First-principles data

[harmonic transition-state theory on r²SCAN+rVV10//rev-vdW-DF2] CHNH* dissociation to CNH* + H* on Ni-terminated δ-Ni2Si(100) (cell axes ordered b < a < c) (remark: the same calculation in rev-vdW-DF2 missed its lab check on barriers): log₁₀ of the forward rate constant k_f (s⁻¹) at 200 °C = 4.5, log₁₀ of the forward rate constant k_f (s⁻¹) at 300 °C = 6.2, log₁₀ of the forward rate constant k_f (s⁻¹) at 400 °C = 7.5, log10 of the reverse rate constant in s⁻¹ at 300 °C, per site at unit coverages = 6.6
[harmonic transition-state theory on RPBE//rev-vdW-DF2] Mo(NH3)(PF3)2(ad) → Mo(NH2)(PF3)2(ad) + H(ad) on β-Mo2N(001) (Mo/N-terminated): log₁₀ of the forward rate constant k_f (s⁻¹) at 200 °C = 5.8, log₁₀ of the forward rate constant k_f (s⁻¹) at 300 °C = 7.0, log₁₀ of the forward rate constant k_f (s⁻¹) at 400 °C = 7.9, log10 of the reverse rate constant in s⁻¹ at 300 °C, per site at unit coverages = 2.4